Simulation summary

| Compound | Symmetry | Case | Functional | Remark | Result |
|---|---|---|---|---|---|
| gas-phase ScCl$_3$(PH$_3$) fragmenting into ScCl$_2$(PH$_3$) and atomic chlorine | - | - | ωB97M-V//ωB97X-D3(BJ) | not checked against measurements; unsure, as CCSD(T) disagrees | bond dissociation energy at 0 K 5.15 eV |
| IrCuAl2 | Cmme | r2SCAN structure, axes a < c < b | r²SCAN+SOC + Boltzmann transport with a constant mean free path | the same calculation in r2SCAN missed its lab check; so anisotropic that a polycrystal's value can lie far from the mean | apparent carrier density from the size of the mean Hall coefficient at 295 K 2.60 ×10²² cm⁻³; Hall mobility at 295 K per nm of mean free path 0.323 cm²/(V s) |
| alpha-Ga$_2$O$_3$ | R$\bar{3}$c | C$_{\mathrm{i}}$ center | r2SCAN | - | distance from the C atom to its nearest neighbour, O (charge +4) 1.30 Å; distance from the C atom to its nearest neighbour, O (charge +2) 1.45 Å; distance from the C atom to its nearest neighbour, O (charge -1) 1.35 Å; distance from the C atom to its nearest neighbour, O (charge -2) 1.45 Å |
| amorphous InGaZnO_x (In/Ga/Zn molar ratio 2/3/1) | - | O atom (neighbours In at 2.10 Å (which has 5 O), In at 2.13 Å (5 O), In at 2.22 Å (6 O), In at 2.31 Å (6 O)), sample 2, generated by quenching, no defect introduced | r²SCAN ΔSCF | not checked against measurements; a learned potential made the glass | core-level O 1s binding-energy shift (relative to its element's mean in the defect-free film) -0.12 eV |
| SiH$_3$SiH$_2$ on the mixed nickel/silicon-terminated NiSi (111) surface | - | - | optB88-vdW//rev-vdW-DF2 | the same calculation in rev-vdW-DF2 missed its lab check | formation energy (against SiH4(g) and H2(g)) -1.01 eV |
| rutile TiO2 with 2 Zn for Ti and 2 O vacancies in 8 formula units | - | lowest arrangement found, stress-free, space group P1, the ideal rutile cell's axes a ≤ b, single domain at 0 K and fixed strain | PBEsol | the same calculation in r2SCAN+rVV10 missed its lab check; the rutile cell is probably only metastable; the cell is polar, so this may be a frozen ferroelectric's response; undoped rutile TiO2 comes out much too soft | lowest principal static permittivity 24.0; middle principal static permittivity 36.6; highest principal static permittivity 38.9 |
| rutile GeO2 | P42/mnm | As on Ge's site next to a vacancy of Ge, charge -3, atom: O with 1 As at 1.71 Å and 1 Ge at 1.81 Å, 1.7 Å from the defect | r²SCAN ΔSCF | such values missed their lab check | core-level O 1s binding-energy shift (relative to the perfect crystal) -1.79 eV; initial-state part of the O 1s shift (relative to the perfect crystal) -1.92 eV; final-state (screening) part of the O 1s shift (relative to the perfect crystal) 0.13 eV |
| hydrogen at the coincidence-lattice interface of rhodium (111) with the (0001) face of β-phase Si$_3$N$_4$ | - | solute coverage 1 atom per 1.56 nm², 25:3 coincidence cell, 30° rotation, Si$_3$N$_4$ strained 2% and 2% | r2SCAN | not checked against measurements; an idealized interface, with no sites tried inside the Si3N4; the host has moments that may be an artifact | free-surface segregation energy from an interstitial site in bulk Rh (negative if bound) (solute on the Rh fracture surface) -0.86 eV |
| zinc-blende GeSi | - | B$_{\mathrm{Ge}}$–V$_{\mathrm{Si}}$ center, an ordered alloy, charge 0, spin 1/2, about Cs symmetry, nucleus: Si with 4 Ge at 2.39 to 2.43 Å, 5.95 Å from the atom with the most spin, mean of 2 alike | DD-PBE0 on HSE06 geometries | the isotropic part lacks core polarization | isotropic ²⁹Si hyperfine coupling a -17.7 MHz; axial ²⁹Si hyperfine coupling b (A∥ = a + 2b) -4.15 MHz |
| 2H-WS2 | P63/mmc | Re on W's site | r²SCAN+rVV10 | the spin is unsure | unpaired electrons (charge +1) 0.0; unpaired electrons (charge 0) 1; unpaired electrons (charge -1) 0.0 |
| reaction AlH3(N(CH3)3)* → AlH3* + N(CH3)3* on Al-terminated θ-CuAl2(001) precovered with 1.1 dmap per nm² | - | 1.83 nm² cell, dmap: 1-dimethylamino-2-propoxide | rev-vdW-DF2 | this method missed its lab check on clean surfaces' barriers; the surface itself rearranges; no saddle was found on the path; the clean surface's cell may differ in width | energy of the proposed path's top less that on the clean surface, both relative to the gas -0.06 eV |
| gaseous SiEt2Cl⁺ | - | singlet, cation of: chlorodiethylsilicon | ωB97X-D3(BJ) | - | Hirshfeld charge on the Si atom 0.66 e; Hirshfeld charge on each ethyl ligand 0.14 e; Hirshfeld charge on the Cl atom 0.06 e |